DFT results

At the PBE+D3(BJ) level, trigonal Se (1.5 GPa) shows a ΔV/V of -5.114 %.
According to DFT-r2SCAN, ordered PbS0.5Te0.5 (space group P4/nmm) (1.5 GPa) has a ΔV/V of -2.926 %.
According to rVV10, Ga2NP (space group P-3m1) (1.5 GPa) has a ΔV/V of -4.098 %.
According to DFT-r2SCAN, NbTi2W3N6 (space group P3m1) (7.5 GPa) has a ΔV/V of -2.061 %.
According to DFT-r2SCAN, Cd5ZnO6 (space group P-3m1) (10 GPa) has a ΔV/V of -5.505 %.
According to rev-vdW-DF2, In2Al4N5Sb (space group P3m1) (3 GPa) has a ΔV/V of -3.039 %.
At the DFT (LDA) level, SrCaHf2O6 (space group P4/mmm) (4 GPa) shows a ΔV/V of -1.982 %.
At the DFT-PBE level, ordered In0.5Al0.5Sb (space group R3m) (0.5 GPa) shows a ΔV/V of -1.138 %.
According to DFT-PBE, Ni3Cu3Sn2 (space group R-3m) (at 10 GPa) has a ΔV/V of -6.078 %.
At the DFT-r2SCAN level, TaNbC2 (space group P4/mmm) (at 10 GPa) shows a ΔV/V of -2.857 %.
According to DFT-PBEsol, Pb2BiVO6 (space group P4/mmm) (6 GPa) (remark: not the ground state) has a ΔV/V of -4.389 %.
At the DFT-PBE level, HgBiO2 (space group P6_3/mmc) (3 GPa) shows a ΔV/V of -4.157 %.